Calculated properties

When a neutral Ni-on-Ge antisite in Ni6GeSi in P4/mmm (32-atom cell) is calculated with DFT (PBEsol), the mean outward shift of the defect site's first shell of neighbours is -0.011 Å and the largest shift of a host atom is 0.024 Å.

When a neutral missing Si atom (VSi) in pyrite-type silicon diphosphide (24-atom supercell) is calculated with DFT (PBEsol), the mean outward shift of the defect site's first shell of neighbours is -0.111 Å and the largest shift of a host atom is 0.116 Å.

We ran DFT (PBE) on a neutral Ti-on-Hf antisite (TiHf) (site 2 of 2) in Hf2TiCN2 in Imm2 (30-atom supercell) and found that its mean outward shift of the defect site's first shell of neighbours is -0.028 Å and its largest shift of a host atom is 0.062 Å.

We ran DFT (PBE) on a neutral missing O atom (VO) in cuprite (red copper oxide) (48-atom supercell) and found that its mean outward shift of the defect site's first shell of neighbours is -0.329 Å and its largest shift of a host atom is 0.329 Å.

We ran DFT (PBE) on a neutral missing Ta atom (VTa) in LiNbO3-type lithium metatantalate (40-atom supercell) and found that its mean outward shift of the defect site's first shell of neighbours is 0.268 Å and its largest shift of a host atom is 0.862 Å.

We ran PBE+D3(BJ) on a neutral missing Se atom (VSe) (site 6 of 6) in ordered In0.25Ga0.75Te0.25Se0.75 in P1 (32-atom supercell) and found that its mean outward shift of the defect site's first shell of neighbours is -0.289 Å and its largest shift of a host atom is 0.314 Å.

When a neutral Mo-on-Hf antisite (MoHf) in HfMo2 in Fd-3m (24-atom supercell) is calculated with DFT (PBEsol), the mean outward shift of the defect site's first shell of neighbours is -0.015 Å and the largest shift of a host atom is 0.018 Å.

We ran PBE+D3(BJ) on a neutral missing S atom (VS) (next to 2 Sb) in BiSbS3 in Cm (30-atom supercell) and found that its mean outward shift of the defect site's first shell of neighbours is -0.118 Å and its largest shift of a host atom is 0.145 Å.

We ran DFT (PBEsol) on a neutral As vacancy in CuAu-ordered InAlAs2 in P-4m2 (32-atom cell) and found that its mean outward shift of the defect site's first shell of neighbours is -0.213 Å and its largest shift of a host atom is 0.562 Å.

We ran r²SCAN+D3(BJ) on a neutral Bi vacancy (site 2 of 3) in alpha-Bi2SeO5 in Aem2 (32-atom cell) and found that its mean outward shift of the defect site's first shell of neighbours is 0.044 Å and its largest shift of a host atom is 0.846 Å.

When a neutral Ti-on-Ta antisite (TiTa) in TiNb2TaC4 in P2/m (32-atom supercell) is calculated with r2SCAN meta-GGA, the mean outward shift of the defect site's first shell of neighbours is -0.010 Å and the largest shift of a host atom is 0.021 Å.

When a neutral Ca-on-La antisite (CaLa) in CaLaCd2 in Fm-3m (32-atom supercell) is calculated with r2SCAN meta-GGA, the mean outward shift of the defect site's first shell of neighbours is -0.016 Å and the largest shift of a host atom is 0.029 Å.